With r2SCAN+U+rVV10, we obtain for PbCu₆O₂(SeO₃)₂Cl₅ in C2/m an avg. Bader charge (Pb) of 1.43 e, an avg. Bader charge (Cu) of 1.09 e, an avg. Bader charge (Se) of 2.10 e, an avg. Bader charge (Cl) of -0.63 e and an avg. Bader charge (O) of -1.13 e.
With r2SCAN meta-GGA, we obtain for BeP2 in P41212 an avg. Bader charge (Be) of 1.59 e and an avg. Bader charge (P) of -0.80 e.
With r2SCAN meta-GGA, we obtain for MoFe₁₄Si in Cmmm an avg. Bader charge (Mo) of 0.30 e, an avg. Bader charge (Fe) of 0.01 e and an avg. Bader charge (Si) of -0.40 e.
With r2SCAN+U, we obtain for ZnNiP₂O₇ in P1̄ an avg. Bader charge (Zn) of 1.45 e, an avg. Bader charge (Ni) of 1.44 e, an avg. Bader charge (P) of 3.88 e and an avg. Bader charge (O) of -1.52 e.